Computed values

r²SCAN+rVV10 run on Ag2MnSe3S (Pmn21) finished: ΔEf = -0.4 eV atom⁻¹
r²SCAN+rVV10 run on LaS2 (P4/nmm), no spin finished: ΔEf = -2.1 eV atom⁻¹ [experiment: LaS2 (phase not stated): formation enthalpy = -145 kcal/mol (298 K)]
r²SCAN+U run on Os2NiO6 (P42/mnm, #136) (remark: the magnetic order is undecided) finished: maximum magnetic moment on an individual atom = 1.67 Bohr magnetons, spontaneous magnetization = 0.00 T, energy gain of the FM state over the most stable alternative spin configuration = -43 meV per magnetic atom
a study of an altermagnet's splitting in HSE06 (with r²SCAN+U's k-mesh correction) run on FeF3 (P6322, #182) (remark: from a coarse k-mesh) finished: mean AM spin splitting at the HSE06 level = 0.059 eV
r²SCAN run on SnCuTi2 (P4/nmm, #129) finished: mean atomic volume = 16 Å³ per atom
r²SCAN+rVV10 run on (-111)-oriented AlSi5B23 surface (P1, #1) (remark: may be polar) finished: surface energy = 2.4 J/m2
r²SCAN run on CaGeP2 (I-42d, #122) finished: crystallographic density Dx = 3.14 g/cm^3, energy relative to the most stable decomposition products = 90 meV atom⁻¹, atomization energy per atom = 3.82 eV atom⁻¹
diffusion Monte Carlo on cohesion (with LDA's fixed nodes) run on Bi3O2SeSCl (I4mm, #107) finished: atomisation energy per atom calculated with diffusion QMC = 3.34 eV atom⁻¹
r²SCAN+U run on NbCr2O6 (P21/c, #14) finished: theoretical band-gap energy = 0.0 eV
r²SCAN run on PbTi9Si2C6 (P63/mcm, #193) finished: bulk modulus = 181 GPa
r²SCAN run on Ir2BaO5 (P21/c, #14) finished: crystallographic density Dx = 9.30 g/cm^3, energy relative to the most stable decomposition products = 70 meV atom⁻¹, atomization energy per atom = 5.24 eV atom⁻¹
r²SCAN+U run on SrFe2O5 (P2/c, #13) finished: ΔEf = -1.9 eV atom⁻¹
r²SCAN+rVV10 run on Cu2CSe3 (P2, #3) finished: net spin moment = 0.0 Bohr magnetons per atom
PBEsol run on GaWRu2 (Fm-3m, #225) finished: crystallographic density Dx = 13.48 g/cm^3, energy relative to the most stable decomposition products = 92 meV atom⁻¹, total DOS at the Fermi energy = 1.30 per eV per atom
r²SCAN run on Y6Fe3Ni (Cm), (001) surface finished: surface energy = 0.8 J/m2
r²SCAN+rVV10 run on Ni3Cu2S4 (C2, #5) finished: crystallographic density Dx = 5.29 g/cm^3, energy relative to the most stable decomposition products = 82 meV atom⁻¹, atomization energy per atom = 4.25 eV atom⁻¹, total DOS at the Fermi energy = 0.56 per eV per atom
r²SCAN+rVV10 run on Bi2PoTe2 (R-3m, #166) finished: crystallographic density Dx = 8.23 g/cm^3, energy relative to the most stable decomposition products = 1 meV atom⁻¹, atomization energy per atom = 2.75 eV atom⁻¹
PBEsol run on NbGaZnMgO6 (R3, #146) finished: crystallographic density Dx = 5.56 g/cm^3, energy relative to the most stable decomposition products = 71 meV atom⁻¹
r²SCAN run on Ti2VCoZnSi (Pc) finished: theoretical band-gap energy = 0.0 eV
r²SCAN+rVV10 run on MnCu4C2S2 (P-42m) finished: crystallographic density Dx = 5.10 g/cm^3, energy relative to the most stable decomposition products = 315 meV atom⁻¹, atomization energy per atom = 4.62 eV atom⁻¹, total DOS at the Fermi energy = 0.37 per eV per atom
r²SCAN run on TiCaC (P4/nmm, #129) finished: crystallographic density Dx = 3.19 g/cm^3, energy relative to the most stable decomposition products = 280 meV atom⁻¹, atomization energy per atom = 5.17 eV atom⁻¹, total DOS at the Fermi energy = 0.42 per eV per atom
r²SCAN run on (10-12)-oriented BiFe3Ta3Sb2 surface (P3m1, #156), NM calculation (remark: may be polar) finished: surface energy = 2.1 J/m2
r²SCAN run on Mn4W2TiB4 (I4/mmm, #139) finished: mean atomic volume = 10 Å³ per atom
r²SCAN+rVV10 run on WIn3O6 (P-1, #2) finished: net spin moment = 0.0 Bohr magnetons per atom
r²SCAN+rVV10 run on AlLiHO (P63/mmc, #194) finished: mean atomic volume = 9 Å³ per atom
r²SCAN run on (102)-oriented Mn2Sr2OSe2F2 surface (I4/mmm, #139) finished: surface energy = 0.7 J/m2
r²SCAN run on SnCa3O4 (R-3m, #166) finished: ΔEf = -2.6 eV atom⁻¹
r²SCAN+U run on CoWO6B (P-3, #147) finished: net spin moment = 0.0 Bohr magnetons per atom
r²SCAN+rVV10 run on CrNbSe4 (P3m1) finished: crystallographic density Dx = 5.88 g/cm^3, energy relative to the most stable decomposition products = 48 meV atom⁻¹, atomization energy per atom = 4.37 eV atom⁻¹, total DOS at the Fermi energy = 0.42 per eV per atom
r²SCAN+rVV10 run on WSnHfSe6 (P1, #1) finished: crystallographic density Dx = 6.60 g/cm^3, energy relative to the most stable decomposition products = 49 meV atom⁻¹, atomization energy per atom = 4.68 eV atom⁻¹
r²SCAN run on InY4N5 (R-3m, #166) finished: shear modulus = 108 GPa, Young's modulus = 268 GPa
r²SCAN+U run on NiZnO2 (Fd-3m, #227) finished: theoretical direct band gap = 2.13 eV